We ran DFT (r2SCAN) on Sc3Te (Cmcm) and found that its DOS near E_F (about ±0.2 eV) is 1.118 states/eV per atom, its Hill-averaged shear modulus G_H is 37.88 GPa, its Young's modulus (Voigt–Reuss–Hill average) is 96.06 GPa, its polycrystalline Poisson's ratio ν (Hill average) is 0.268, its longitudinal sound speed in the polycrystalline material is 5.110 km/s and its aggregate shear-wave velocity V_S is 2.877 km/s.

When Ag2CuMg3 (P4/mmm) (with the lattice vectors of Mg3AuAg2) is calculated with MS-PBEl, the DOS near E_F (about ±0.2 eV) is 0.299 states/eV per atom.

We ran HISS on SnVZr (P4/nmm) and found that its DOS near E_F (about ±0.2 eV) is 0.362 states/eV per atom.

We ran DFT (PBEsol) on SnPd2Au (P3m1) (with the lattice vectors of AuAg2Sn) and found that its DOS near E_F (about ±0.2 eV) is 0.669 states/eV per atom, its mean carrier speed at the Fermi energy is 4.303 10⁵ m/s, its Drude plasma energy ħω_p averaged over directions is 5.199 eV, its ω_p (basal plane) is 5.414 eV, its Drude plasma frequency for light polarized along c is 4.740 eV and its (ρλ)_avg over directions is 11.51 10⁻¹⁶ Ω m².